We ran r2SCAN meta-GGA on an O atom (bonded to 1 In and 2 Ga; to 1 In, 2 Ga and 1 Zn without the defect; 3.18 Å from the defect) at an O vacancy (charge +2; the missing O was bonded to 2 In, 1 Ga and 1 Zn; nearest metals Ga at 2.1 Å, In at 2.4 Å, Zn at 2.6 Å, In at 2.8 Å and Zn at 3.2 Å) in amorphous InGaZnO4 (remark: not checked against measurements; a learned potential made the glass; includes a lasting rearrangement of the glass; without the cell's charged background, about 0.2 eV higher per unit of positive charge; with the core hole its sign may differ) and found that its initial-state contribution to the O 1s binding energy shift from the average over O atoms in the defect-free film is 0.32 eV and its O 1s binding energy shift in the initial-state approximation, relative to the same atom without the defect is 0.17 eV.